DFT results

Pd8TeSe2 in C2/m; r2SCAN meta-GGA; states at the Fermi level per eV per atom of its element (Pd 4d) 0.39; states at the Fermi level per eV per atom of its element (Te 5s) 0.096; states at the Fermi level per eV per atom of its element (Te 5p) 0.41; states at the Fermi level per eV per atom of its element (Se 4p) 0.51
RuHg3F6 in P-31m; r2SCAN meta-GGA; states at the Fermi level per eV per atom of its element (Hg 5d) 0.013; states at the Fermi level per eV per atom of its element (Ru 4d) 0.67; states at the Fermi level per eV per atom of its element (F 2p) 0.047